Computed values

Formula, Case, Method, Remark, PL band width W(0 K) for hole capture by the -2 state [eV]
2H-AlN, "Al-site Tc, M_tot = 5 μ_B at q = -1, M_tot = 4 μ_B at q = -2", DD-r²SCAN, such values missed their lab check, 0.48
c-Si, "complex formed by a substitutional Ga dopant and a substitutional In dopant, M_tot = 1 μ_B at q = -1, M_tot = 0 μ_B at q = -2", HISS, the pair isn't bound at some charges; such values missed their lab check, 0.16